First-principles data

[r²SCAN+D4] TeSe2 (space group P3m1): net spin moment = 0.00 μB per atom
[r2SCAN meta-GGA] TiCrGe (space group I4/mmm): net spin moment = 0.00 μB per atom